{"compound": "Co(0001) (clean surface)", "system": "bis(ethylcyclopentadienyl)ruthenium adsorbed on a full inhibitor layer of ethanol (bound by EtOH → C2H5O* + ½ H2; 5.4 per nm²), less one molecule per cell,, supercell area 1.47 nm², p_gas = 10 Pa", "method": "transition-state theory on rev-vdW-DF2//r2SCAN+rVV10", "remark": "not checked against measurements; the reference layer relaxed to a lower form; with estimated vibrations", "log₁₀ of the equilibrium fractional surface coverage of the undissociated molecule at 250 °C, reactions excluded": -10.6}
{"compound": "Ru(0001) (clean surface)", "system": "methoxo(methyl)bis(methylcyclopentadienyl)hafnium adsorbed on a full inhibitor layer of trimethoxy(propyl)silane (bound by Si(nPr)(OMe)3 → SiC6H15O3* + ½ H2; 1.9 per nm²), supercell area 1.57 nm², p_gas = 10 Pa", "method": "transition-state theory on r2SCAN+rVV10", "remark": "not checked against measurements; with estimated vibrations", "log₁₀ of the equilibrium fractional surface coverage of the undissociated molecule at 250 °C, reactions excluded": -8.0}